Q: What does r2SCAN meta-GGA give for A15 Nb₃Au ((110) plane strained biaxially by -0.5%)?
A: The mass per unit volume is 11.18 g/cm^3, the mean nearest-neighbour (NN) spacing is 2.678 angstrom, the minimum first-shell distance around Nb is 2.595 angstrom, the distance from Nb to its farthest first-shell neighbor is 3.211 angstrom and the strain component in the direction normal to (110) is 0.552 %.

Task: estimate the r2SCAN+rVV10 result for Nb2 S1 (space group P4/nmm) (+2% [110] uniaxial strain).
Answer: DOS within ~0.2 eV of EF 0.622 states/eV per atom, energy relative to the unstrained structure 5.655 meV/atom and uniaxial stress (tension positive) 5.238 GPa